Within r²SCAN, ZnInNO in Pca21 is found to have a volume of 13.7 Å³ per atom.
Within SG4, Pb3GeTe12 in I4/mmm is found to have a volume of 30.9 Å³ per atom.
Within PBEsol, Al3Ga2NP4 in P1 is found to have a volume of 17.9 Å³ per atom.
La2Co2O5 in C2/c was studied in HSE06, where its volume equals 13.0 Å³ per atom.